Computed values

[PBE] hexagonal GdH3O3: largest spin moment on one atom = 6.792 μB
[PBE+U] gold vanadium oxide AuV3O8 (P2_1/m, No. 11): largest spin moment on one atom = 0.000 μB